| Crystal | Space group | Functional | Remark | Hole conductivity effective mass (directional harmonic mean) [m0] |
|---|---|---|---|---|
| GaAl3P3Sb | Pmm2 | OFR2 | doubtful | 0.378 |